Calculated properties

formula & system & functional & remark & result \\
\hline
SiHCl3 adsorbed on Si-terminated CoSi2(111) precovered with 3.6 CO per nm² & 1.12 nm² cell & rev-vdW-DF2 & - & r(Cl–Si) within the adsorbate 2.05 Å; r(Si–H) within the adsorbate 1.48 Å \\
Si$_{2}$Cl$_{6}$ on NbSi$_{2}$(10$\bar{1}$2) with Si termination and an Cl precoverage of 7.8 per nm² & cell cross-section 1.53 nm^2 & rev-vdW-DF2 & the surface itself rearranges; the layer rearranges into a lower form than its reference & r(Cl–Si) within the adsorbate 2.05 Å; d(Si–Si) in the adsorbate 2.35 Å \\